Calculated properties

harmonic transition-state theory on optB88-vdW//rev-vdW-DF2 run on surface step Si3H8* → SiH3SiH2* + SiH3* on Si-terminated C54-TiSi2(111) with a preadsorbed C6H6 coverage of 1.7 nm⁻², surface cell area 1.82 nm² (remark: the same calculation in rev-vdW-DF2 missed its lab check on clean surfaces' barriers; a pose with a barely broken bond is lower; an adsorbed state may be short-lived; it may split as it lands) finished: log10(kf/s⁻¹) at 200 °C = 2.0, log10(kf/s⁻¹) at 300 °C = 3.6, log10(kf/s⁻¹) at 400 °C = 4.7
harmonic transition-state theory on r²SCAN+rVV10//rev-vdW-DF2 run on the reaction MoCp(CO)2(NO)* → Mo(CO)2(NO)* + (Cp)* on Mo(321) precovered with 10.8 H per nm², 1.67 nm² cell (remark: the same calculation in rev-vdW-DF2 missed its lab check on clean surfaces' barriers; an adsorbed state may be short-lived; the barrier may be far too high, as the path may not begin at the reactant's lowest pose; only an estimate, as no saddle converged; may be too fast, as any rise to the separated fragments isn't counted) finished: log10(kf/s⁻¹) at 200 °C = -15.7, log10(kf/s⁻¹) at 300 °C = -10.6, log10(kf/s⁻¹) at 400 °C = -7.0
harmonic transition-state theory on r²SCAN+rVV10//rev-vdW-DF2 run on RhF6* → RhF5* + F* on Rh(111) with 9.9 × 10¹⁴ F atoms/cm² present beforehand, surface cell area 1.01 nm² (remark: the same calculation in rev-vdW-DF2 missed its lab check on clean surfaces' barriers; the energy of spin polarization is rev-vdW-DF2's; the slab's lower magnetic state isn't used; may be too fast, as any rise to the separated fragments isn't counted; may be off by tenths of an eV, from the treatment of spin) finished: log10(kf/s⁻¹) at 200 °C = 0.8, log10(kf/s⁻¹) at 300 °C = 2.9, log10(kf/s⁻¹) at 400 °C = 4.4
harmonic transition-state theory on RPBE//rev-vdW-DF2 run on formation of Mo(PF3)4* and NH2* from Mo(NH2)(PF3)4* on the Mo/N-terminated (001) facet of β-phase Mo2N (remark: only an estimate, as no saddle converged) finished: log10(kf/s⁻¹) at 200 °C = 0.7, log10(kf/s⁻¹) at 300 °C = 3.0, log10(kf/s⁻¹) at 400 °C = 4.6, lg(k_rev/s⁻¹) at 300 °C, site-normalised, unit coverages = -2.7
harmonic transition-state theory on r²SCAN+rVV10//rev-vdW-DF2 run on CH3N(C)CH2CN(CH)CH3(ads) → CH3N(C)CH2CNCH3(ads) + CH(ads) on Co(0001) (remark: the same calculation in rev-vdW-DF2 missed its lab check on barriers; its magnetic state may differ from rev-vdW-DF2's) finished: log10(kf/s⁻¹) at 200 °C = 5.2, log10(kf/s⁻¹) at 300 °C = 6.6, log10(kf/s⁻¹) at 400 °C = 7.6, lg(k_rev/s⁻¹) at 300 °C, site-normalised, unit coverages = -1.9
harmonic transition-state theory on RPBE//rev-vdW-DF2 run on H2O* + Cl* → HCl* + OH* on Ti5Si3(0001) (Si/Ti termination) (remark: the program warned about an electronic state) finished: log10(kf/s⁻¹) at 200 °C, per site at unit coverages = -0.2, log10(kf/s⁻¹) at 300 °C, per site at unit coverages = 2.1, log10(kf/s⁻¹) at 400 °C, per site at unit coverages = 3.7, lg(k_rev/s⁻¹) at 300 °C, site-normalised, unit coverages = 9.0
harmonic transition-state theory on rev-vdW-DF2 run on the reaction Hf(N(CH3)2)4* → Hf(CH3NCH2)(N(CH3)2)3* + H* on Si-terminated HfSi(210) (axes b < c < a) (remark: this method missed its lab check on barriers) finished: log10(kf/s⁻¹) at 200 °C = 5.5, log10(kf/s⁻¹) at 300 °C = 6.8, log10(kf/s⁻¹) at 400 °C = 7.8, lg(k_rev/s⁻¹) at 300 °C, site-normalised, unit coverages = 4.1, log10 γ at 300 °C, γ = reaction probability per gas-surface collision = 0.0
harmonic transition-state theory on RPBE//rev-vdW-DF2 run on reaction Ni(acac)* → Ni* + acac* on Al-terminated Ni2Al3(10-11), acac: acetylacetonate (remark: the barrier may be too low, as DFT didn't follow the whole path; the barrier may be far too high, as the path may not begin at the reactant's lowest pose; an earlier saddle may be higher) finished: log10(kf/s⁻¹) at 200 °C = 6.2, log10(kf/s⁻¹) at 300 °C = 7.5, log10(kf/s⁻¹) at 400 °C = 8.4, lg(k_rev/s⁻¹) at 300 °C, site-normalised, unit coverages = 8.8
harmonic transition-state theory on RPBE//rev-vdW-DF2 run on reaction Ru(PhEt)(chd)* + O* → Ru(cyclo[C(CHCH3)CHCHCHCHCH])(chd)* + OH* on Ru(10-11), PhEt: ethylbenzene, chd: 1,3-cyclohexadiene (remark: an adsorbed state has a lower form, perhaps behind a barrier) finished: log10(kf/s⁻¹) at 200 °C, per site at unit coverages = -3.9, log10(kf/s⁻¹) at 300 °C, per site at unit coverages = -0.9, log10(kf/s⁻¹) at 400 °C, per site at unit coverages = 1.2
harmonic transition-state theory on RPBE//rev-vdW-DF2 run on the reaction RuCl2(CO)3* + H* → RuCl(CO)3* + HCl* on Al-terminated RuAl(100) precovered with 13.0 H per nm², 1.07 nm² cell (remark: the layer rearranges into a higher form than its reference, and a lower one may exist; it may split as it lands; only an estimate, as no saddle converged; may be too fast, as any rise to the separated fragments isn't counted) finished: log10(kf/s⁻¹) at 200 °C, per site at unit coverages = -10.3, log10(kf/s⁻¹) at 300 °C, per site at unit coverages = -6.1, log10(kf/s⁻¹) at 400 °C, per site at unit coverages = -3.2
harmonic transition-state theory on optB88-vdW//rev-vdW-DF2 run on the reaction Si2Cl6* → SiCl2SiCl3* + Cl* on Si-terminated TaSi2(10-12) precovered with 11.8 Si per nm², 1.53 nm² cell (remark: the same calculation in rev-vdW-DF2 missed its lab check on clean surfaces' barriers; may be too fast, as any rise to the separated fragments isn't counted) finished: log10(kf/s⁻¹) at 200 °C = 4.9, log10(kf/s⁻¹) at 300 °C = 6.2, log10(kf/s⁻¹) at 400 °C = 7.1, log10 γ at 300 °C, γ = reaction probability per gas-surface collision = -3.6
harmonic transition-state theory on rev-vdW-DF2 run on *Hf(NH3)Br4 → *Hf(NH2)Br4 + *H on the Hf/N-terminated HfN(100) facet (remark: this method missed its lab check on barriers; a much lower path may exist) finished: log10(kf/s⁻¹) at 200 °C = -4.2, log10(kf/s⁻¹) at 300 °C = -1.3, log10(kf/s⁻¹) at 400 °C = 0.7, lg(k_rev/s⁻¹) at 300 °C, site-normalised, unit coverages = -6.5
harmonic transition-state theory on optB88-vdW//rev-vdW-DF2 run on reaction Al(CH3CH(CH2)CH3)3Cl* → Al(CH3CH(CH2)CH3)3* + Cl* on Al/Cu-terminated θ-CuAl2(101) (remark: the same calculation in rev-vdW-DF2 missed its lab check on barriers) finished: log10(kf/s⁻¹) at 200 °C = 6.8, log10(kf/s⁻¹) at 300 °C = 7.9, log10(kf/s⁻¹) at 400 °C = 8.6, lg(k_rev/s⁻¹) at 300 °C, site-normalised, unit coverages = 5.9
harmonic transition-state theory on rev-vdW-DF2 run on dissociation of adsorbed H2O into OH* and H* on the Ru/Si-terminated (110) surface of CsCl-type RuSi at an O precoverage of 13.4 nm⁻², surface cell area 0.97 nm² (remark: this method missed its lab check on clean surfaces' barriers; the surface itself rearranges; the layer has a lower arrangement that the search missed; the layer rearranges into a higher form than its reference, and a lower one may exist; may include a further rebuilding of the surface) finished: log10(kf/s⁻¹) at 200 °C = 2.3, log10(kf/s⁻¹) at 300 °C = 4.2, log10(kf/s⁻¹) at 400 °C = 5.4
harmonic transition-state theory on rev-vdW-DF2 run on reaction Al(CH3)(Cp)* → Al(CH3)* + (Cp)* on Al/Rh-terminated RhAl(110) (remark: this method missed its lab check on barriers; an adsorbate's ring lies on the surface, and has nearly left its metal) finished: log10(kf/s⁻¹) at 200 °C = 10.5, log10(kf/s⁻¹) at 300 °C = 11.0, log10(kf/s⁻¹) at 400 °C = 11.4
harmonic transition-state theory on rev-vdW-DF2 run on reaction Co(iPr-dad)2* → Co(CH3CH(CH3)NCHCNCH(CH3)CH3)(iPr-dad)* + H* on Si-terminated CoSi2(111) precovered with 5.4 Cl per nm², 1.49 nm² cell, iPr-dad: 1,4-diisopropyl-1,4-diazabutadiene (remark: this method missed its lab check on clean surfaces' barriers; the barrier may be too high, as the path starts above the reactants' lowest state; may be too fast, as any rise to the separated fragments isn't counted) finished: log10(kf/s⁻¹) at 200 °C = 4.5, log10(kf/s⁻¹) at 300 °C = 6.1, log10(kf/s⁻¹) at 400 °C = 7.2
harmonic transition-state theory on rev-vdW-DF2 run on reaction Ni(dmap)2* → Ni(CH3N(CH3)CH2C(CH3)O)(dmap)* + H* on Al/Ni-terminated NiAl(110) precovered with 1.8 CH3CH(CH2)CH3 per nm², 1.64 nm² cell, dmap: 1-dimethylamino-2-propoxide (remark: this method missed its lab check on clean surfaces' barriers; the barrier may be far too high, as the path may not begin at the reactant's lowest pose; may be too fast, as any rise to the separated fragments isn't counted) finished: log10(kf/s⁻¹) at 200 °C = -1.5, log10(kf/s⁻¹) at 300 °C = 1.0, log10(kf/s⁻¹) at 400 °C = 2.8
harmonic transition-state theory on RPBE//rev-vdW-DF2 run on reaction Ir(EtCp)(chd)* + O* → Ir(EtCp)* + cyclo[CH(O)CHCH2CH2CHCH]* on Ir(111) precovered with 5.0 O per nm², 1.61 nm² cell, chd: 1,3-cyclohexadiene (remark: an adsorbed state may be short-lived; the barrier may be too high, as the path starts above the reactants' lowest state; a lower path, on which other bonds change too, may exist; the barrier may be too low, as DFT didn't follow the whole path; the path may rise further; only an estimate, as no saddle converged; may be too fast, as any rise to the separated fragments isn't counted) finished: log10(kf/s⁻¹) at 200 °C, per site at unit coverages = -19.5, log10(kf/s⁻¹) at 300 °C, per site at unit coverages = -13.8, log10(kf/s⁻¹) at 400 °C, per site at unit coverages = -9.8
harmonic transition-state theory on r²SCAN+rVV10//rev-vdW-DF2 run on reaction AlH(N(CH3)2)* → AlH* + N(CH3)2* on Al/Cu-terminated η2-CuAl(001) (axes b < c < a) (remark: the same calculation in rev-vdW-DF2 missed its lab check on barriers) finished: log10(kf/s⁻¹) at 200 °C = 1.0, log10(kf/s⁻¹) at 300 °C = 3.1, log10(kf/s⁻¹) at 400 °C = 4.5, lg(k_rev/s⁻¹) at 300 °C, site-normalised, unit coverages = 7.3
harmonic transition-state theory on rev-vdW-DF2 run on SiH2I2* → SiHI2* + H* on NbSi2(10-12), Si-terminated, 7.8 CH3O nm⁻² precoverage, surface cell area 1.53 nm² (remark: this method missed its lab check on clean surfaces' barriers; the surface itself rearranges; it may split as it lands; the barrier may be too high, as the path starts above the reactants' lowest state; the layer rearranges into a higher form than its reference, and a lower one may exist; the barrier may be too low, as DFT didn't follow the whole path) finished: log10(kf/s⁻¹) at 200 °C = -1.8, log10(kf/s⁻¹) at 300 °C = 0.8, log10(kf/s⁻¹) at 400 °C = 2.6
harmonic transition-state theory on optB88-vdW//rev-vdW-DF2 run on dissociation of adsorbed CoH(PF3)4 into adsorbed Co(PF3)4 and H on Co/Si-terminated CoSi(100) at a preadsorbed Si coverage of 12.8 nm⁻², surface cell area 1.56 nm² (remark: the same calculation in rev-vdW-DF2 missed its lab check on clean surfaces' barriers; no saddle was found on the path) finished: log10(kf/s⁻¹) at 200 °C = 10.2, log10(kf/s⁻¹) at 300 °C = 10.8, log10(kf/s⁻¹) at 400 °C = 11.2, lg(k_rev/s⁻¹) at 300 °C, site-normalised, unit coverages = 2.9, log10 γ at 300 °C, γ = reaction probability per gas-surface collision = 0.0
harmonic transition-state theory on r²SCAN+rVV10//rev-vdW-DF2 run on reaction SiH3N(CH3)2* → SiH2N(CH3)2* + H* on Ni-terminated δ-Ni2Si(100) (axes b < a < c) precovered with 2.9 CH2CHCH2 per nm², surface cell area 1.05 nm² (remark: the same calculation in rev-vdW-DF2 missed its lab check on clean surfaces' barriers; the layer rearranges into a higher form than its reference, and a lower one may exist; it may split as it lands; may be too fast, as any rise to the separated fragments isn't counted) finished: log10(kf/s⁻¹) at 200 °C = 13.0, log10(kf/s⁻¹) at 300 °C = 13.1, log10(kf/s⁻¹) at 400 °C = 13.1
harmonic transition-state theory on optB88-vdW//rev-vdW-DF2 run on reaction Ni(acac)2* → Ni(CH3C(O)CHC(CH2)O)(acac)* + H* on Ni/Si-terminated NiSi(111) precovered with 5.2 Cl per nm², 1.54 nm² cell, acac: acetylacetonate (remark: the same calculation in rev-vdW-DF2 missed its lab check on clean surfaces' barriers; the layer rearranges into a higher form than its reference, and a lower one may exist; the search may have missed a lower arrangement of the layer; may be too fast, as any rise to the separated fragments isn't counted) finished: log10(kf/s⁻¹) at 200 °C = 0.2, log10(kf/s⁻¹) at 300 °C = 2.3, log10(kf/s⁻¹) at 400 °C = 3.9
harmonic transition-state theory on r²SCAN+rVV10//rev-vdW-DF2 run on cyclo[CCCHCH2CHCCHCH]_ad → CCHCH2CHCCHCHC_ad on the (111) surface of Pt (remark: the same calculation in rev-vdW-DF2 missed its lab check on barriers) finished: log10(kf/s⁻¹) at 200 °C = 2.8, log10(kf/s⁻¹) at 300 °C = 4.7, log10(kf/s⁻¹) at 400 °C = 6.0, log10(k_rev/s⁻¹) at 300 °C = -2.9
harmonic transition-state theory on r²SCAN+rVV10//rev-vdW-DF2 run on SiI2CH3* → CH3* + SiI2* on Si-terminated Mo5Si3(110) (remark: the same calculation in rev-vdW-DF2 missed its lab check on barriers) finished: log10(kf/s⁻¹) at 200 °C = 0.4, log10(kf/s⁻¹) at 300 °C = 2.5, log10(kf/s⁻¹) at 400 °C = 4.1, lg(k_rev/s⁻¹) at 300 °C, site-normalised, unit coverages = 0.1
harmonic transition-state theory on RPBE//rev-vdW-DF2 run on reaction H2* → 2 H* on Al-terminated γ-TiAl(110) precovered with 7.3 I per nm², surface cell area 1.37 nm² (remark: the surface itself rearranges; the layer rearranges into a lower form than its reference; an adsorbed state may be short-lived; counts from the reactant's rearranged layer; the search may have missed a lower arrangement of the layer; may include a further rebuilding of the surface; the saddle is mainly another motion than the bond's breaking) finished: log10(kf/s⁻¹) at 200 °C = -0.7, log10(kf/s⁻¹) at 300 °C = 1.2, log10(kf/s⁻¹) at 400 °C = 2.5, lg(k_rev/s⁻¹) at 300 °C, site-normalised, unit coverages = -7.9
harmonic transition-state theory on optB88-vdW//rev-vdW-DF2 run on the reaction WCp2* → W(Cp)* + (Cp)* on W(110) (remark: the same calculation in rev-vdW-DF2 missed its lab check on barriers; an adsorbate's ring lies on the surface, and has nearly left its metal) finished: log10(kf/s⁻¹) at 200 °C = 4.7, log10(kf/s⁻¹) at 300 °C = 6.2, log10(kf/s⁻¹) at 400 °C = 7.3
harmonic transition-state theory on RPBE//rev-vdW-DF2 run on reaction CH3* → CH2* + H* on Si-terminated tetragonal WSi2(112) precovered with 4.8 CH3 per nm², surface cell area 1.24 nm² (remark: the surface itself rearranges) finished: log10(kf/s⁻¹) at 200 °C = 7.3, log10(kf/s⁻¹) at 300 °C = 8.2, log10(kf/s⁻¹) at 400 °C = 8.9, lg(k_rev/s⁻¹) at 300 °C, site-normalised, unit coverages = 6.1
harmonic transition-state theory on optB88-vdW//rev-vdW-DF2 run on the reaction CCHCHCHC* → CHCHC* + CHC* on Sc/Si-terminated ScSi(010) (axes c < a < b) (remark: the same calculation in rev-vdW-DF2 missed its lab check on barriers; a much lower path may exist) finished: log10(kf/s⁻¹) at 200 °C = -3.6, log10(kf/s⁻¹) at 300 °C = -0.6, log10(kf/s⁻¹) at 400 °C = 1.5, lg(k_rev/s⁻¹) at 300 °C, site-normalised, unit coverages = 1.5
harmonic transition-state theory on RPBE//rev-vdW-DF2 run on reaction AlH(Cp)* → AlH* + (Cp)* on Al/Ir-terminated IrAl(110) (remark: an adsorbate's ring lies on the surface, and has nearly left its metal; only an estimate, as no saddle converged) finished: log10(kf/s⁻¹) at 200 °C = 5.9, log10(kf/s⁻¹) at 300 °C = 7.3, log10(kf/s⁻¹) at 400 °C = 8.2